Formula, Space group, Case, Functional, Remark, Result
(11-20) trigonal RbCoBiCl6 surface, "P312, trigonal", 13.4 Å slab, PBEsol, doubtful: the cell isn't fully relaxed, largest spin moment on one atom 2.471 μB
monoclinic wolframite ScNbO4, -, "niobium-site yttrium, 1 out of 4", r2SCAN, -, net spin moment of the cell 2 μB; largest spin moment on one atom 0.301 μB
Sc4CoNi3, P4/mmm, "(110) surface, 11.0 Å film", PBEsol, -, largest spin moment on one atom 0.000 μB
tetragonal Hf5MnRh4, "P4/mmm, tetragonal", -, PBEsol, -, volume 16.5 Å³ per atom
tetragonal Pd7GaAs2Te2, "I4/mmm, tetragonal", "tellurium-site iodine, 1 out of 4", PET-OMat-S (machine-learned potential), -, substitution energy 0.44 eV
Sc2GeTe, R3m, -, PET-OMAD-S (machine-learned potential), -, lowest optical phonon at the zone centre (negative if imaginary) 117.9 cm⁻¹
tetragonal Ta2NbIr, "P42/mmc, tetragonal", "neutral tantalum antisite on the iridium site, vs. pure elements, 32 atoms/cell", PBEsol, -, formation energy 1.84 eV
monoclinic La4IrSe2S, "P2/m, monoclinic", "selenium-site chlorine (site 2 of 2), 1 out of 8", vdW-DF-C09, -, density of states within about 0.4 eV of the Fermi level 0.714 states/eV per atom
(010) monoclinic Sc2Te3 surface, "C2/m, monoclinic", 18.2 Å slab, MS1, doubtful: it includes the strain energy of another functional's geometry, surface energy 0.33 J/m²
(110) tetragonal V3PdCu surface, "I4mm, tetragonal", 6.4 Å slab, optPBE-vdW, -, work function 4.79 eV
(010) orthorhombic GeO2 surface, "Pna21, orthorhombic", 14.3 Å slab, HSE06, -, ionization potential 9.15 eV
(10-11) trigonal Sr6Pt2Pd surface, "P-31m, trigonal", 14.1 Å slab, TASK, -, calculated band gap 0.00 eV
tetragonal zircon BiVO4, -, "oxygen-site sulfur, 1 out of 24", AM05, doubtful: it includes the strain energy of another functional's geometry, substitution energy 3.61 eV
Ca3ZnTa4N4O8, P-42m, -, MACE-MPA-0+D3(BJ) (machine-learned potential), -, formation energy -2.29 eV per atom
Sr3Cu2In4, C2/m, "(110) surface, 8.6 Å film", HSE06, -, calculated band gap 0.00 eV
monoclinic Mo3VS7Te, "Pm, monoclinic", -, r2SCAN+D3(BJ)-ATM, -, density of states within about 0.4 eV of the Fermi level 0.357 states/eV per atom
monoclinic Sn2S3Se, "Cm, monoclinic", "two-dimensional (2D) nanosheet, thickness of 2 layers", LDA, doubtful, ionization potential 6.64 eV
tetragonal Co8Ge, "I4/mmm, tetragonal", "neutral missing cobalt atom (next to 10 Co and 2 Ge), 27-atom host supercell", r2SCAN+rVV10, -, density of states within about 0.4 eV of the Fermi level 0.757 states/eV per atom; spin polarisation near the Fermi level -61.61 %; net spin moment of the cell 40.94 μB; largest spin moment on one atom 1.936 μB
rhombohedral Sc2AuAl3, "R-3m, rhombohedral", "neutral aluminum antisite on the scandium site, vs. pure elements, 24 atoms/cell", BEEF-vdW, doubtful: it includes the strain energy of another functional's geometry, formation energy 1.55 eV
monoclinic ZrSnS4, "C2/m, monoclinic", -, HISS, -, calculated band gap 2.20 eV
tetragonal Cs2SrMgBi2, "P-4m2, tetragonal", -, HISS, -, calculated widest gap near the Fermi level 1.248 eV; calculated gap between filled and empty levels 1.248 eV
(11-20) rhombohedral CsAcS2 surface, "R-3m, rhombohedral", 11.1 Å slab, HLE17, -, electron affinity 1.84 eV
HfCo6Zn5, -, "film with its surfaces parallel to the (010) planes, t_film ≈ 12 Å, surface ∥ parent {110}_cubic, outermost Zn → Hg", HISS, -, net magnetic moment 0.85 μB per atom
NiSi2P3, Imm2, "(100) surface, 3.5 Å film", MACE-MPA-0 (machine-learned potential), -, surface energy 0.62 J/m²